DFT results

With kinetic Monte Carlo on the mean of r²SCAN and BEEF-vdW, we obtain for the zirconium (0001) surface with adsorbed O from an O2 exposure of 3 × 10⁻⁶ Torr·s at 300 K an oxygen coverage of 0.38 ML.
Calculations on the rhodium (111) surface with adsorbed O from an O2 exposure of 30 × 10⁻⁶ Torr·s at 300 K with kinetic Monte Carlo on r²SCAN (VASP) yield an oxygen coverage of 0.33 ML.
With kinetic Monte Carlo on the mean of r²SCAN and BEEF-vdW, we obtain for the tungsten (110) surface with adsorbed O from an O2 exposure of 3 × 10⁻⁶ Torr·s at 300 K an oxygen coverage of 0.35 ML.
With kinetic Monte Carlo on r²SCAN (our DFT code), we obtain for the niobium (110) surface with adsorbed O from an O2 exposure of 3 × 10⁻⁶ Torr·s at 350 K an oxygen coverage of 0.091 ML.
Calculations on oxygen on Pd_ML/Ru(0001) exposed to 3 L O2 at 350 K with kinetic Monte Carlo on PET-MAD (a learned potential) yield an oxygen coverage of 0.47 ML.
Calculations on oxygen on Ir(111), after 10 L of O2 at 700 K with kinetic Monte Carlo on r²SCAN (VASP) yield an oxygen coverage of 0.28 ML.
With kinetic Monte Carlo on BEEF-vdW (VASP), we obtain for the molybdenum (110) surface with adsorbed O from an O2 exposure of 3 × 10⁻⁶ Torr·s at 350 K an oxygen coverage of 0.47 ML.
With kinetic Monte Carlo on r²SCAN (VASP), we obtain for the ruthenium (0001) surface with adsorbed O from an O2 exposure of 17 × 10⁻⁶ Torr·s at 300 K an oxygen coverage of 0.35 ML.
With kinetic Monte Carlo on BEEF-vdW (Quantum ESPRESSO), we obtain for oxygen on a monolayer of Pd on Au(111), after 3 L of O2 at 350 K an oxygen coverage of 0.005 ML.